GGA-PBEsol run on tetragonal WSeO₆ (space group P4mm) finished: shear modulus (Hill average) = 67.34 GPa, Young's modulus (Hill average) = 165.8 GPa, elastic constant C11 = 320.9 GPa, elastic constant C12 = 122.0 GPa, elastic constant C13 = 71.47 GPa, elastic constant C33 = 67.85 GPa
PET-OMAD-S (machine-learned potential) run on Tl2Ga2SeTe3 (space group Cmcm) finished: shear modulus (Hill average) = 15.28 GPa, Young's modulus (Hill average) = 38.46 GPa, highest zone-centre vibration of the computed cell = 233.8 cm⁻¹, energy relative to the Fmm2 order = -1.243 meV/atom, Poisson's ratio (Hill average) = 0.259, longitudinal speed of sound in a polycrystal = 2.527 km/s
AM05 run on tetragonal barium tin zirconium oxide Ba₂SnZrO₆ (space group P4/mmm) finished: shear modulus (Hill average) = 95.77 GPa, Young's modulus (Hill average) = 235.7 GPa, elastic constant C11 = 286.6 GPa, elastic constant C12 = 73.30 GPa, elastic constant C13 = 75.07 GPa
GGA-PBE run on tetragonal Al₆Sb₅Bi (space group P-4m2) finished: shear modulus (Hill average) = 27.91 GPa, Young's modulus (Hill average) = 70.03 GPa, elastic constant C11 = 89.86 GPa, elastic constant C12 = 18.58 GPa, elastic constant C13 = 34.39 GPa